Simulation summary

| Formula | Space group | System | Theory | Remark | Energy relative to its best terrace site [eV] |
|---|---|---|---|---|---|
| Mo | Im3̄m | adsorbed atomic H on the (110) surface, unreconstructed, with the step along [1-11], on the vicinal (5 4 -1) surface with terraces 11.5 Å wide, one H per 8.1 Å of step, with H at the step, bonded to 2 Mo of the step's edge and 1 Mo of the step's foot | r2SCAN+rVV10 on rescaled PBEsol geometries | not checked against measurements | 0.06 |
| Cu | Fm3̄m | adsorbed atomic H on the (100) surface, unreconstructed, with the step along [011], on the vicinal (9 -1 1) surface with terraces 11.4 Å wide, one H per 7.6 Å of step, with H at the step, bonded to 1 Cu of the step's edge and 2 Cu of the step's foot | r2SCAN+rVV10 on rescaled PBEsol geometries | not checked against measurements | 0.10 |
| Ru | P63/mmc | adsorbed atomic Cl on the (0001) surface, unreconstructed, with the B step (close-packed, with a triangular microfacet), on the vicinal (01-19) surface with terraces 10.5 Å wide on average, between A and B steps in turn, one Cl per 8.1 Å of step, with Cl at the step, in an fcc hollow, bonded to 2 Ru of the step's edge and 1 Ru of the terrace | RPBE on rescaled PBEsol geometries | not checked against measurements; a single point with large forces left, so relaxing it would change the energy | -0.24 |
| Pt | Fm3̄m | adsorbed atomic S on the (111) surface, unreconstructed, with the A step (close-packed, with a square microfacet), on the vicinal (557) surface with terraces 13.6 Å wide, one S per 8.3 Å of step, with S at the step, in an hcp hollow, bonded to 2 Pt of the step's edge and 1 Pt of the terrace | RPBE on rescaled PBEsol geometries | not checked against measurements | -0.15 |
| Ag | Fm-3m | adsorbed atomic Cl on the (111) surface, unreconstructed, with the A step (close-packed, with a square microfacet), on the vicinal (557) surface with terraces 14.1 Å wide, one Cl per 8.6 Å of step, with Cl in the terrace's middle, bonded to 2 Ag of the terrace | r2SCAN+rVV10 on rescaled PBEsol geometries | not checked against measurements | 0.08 |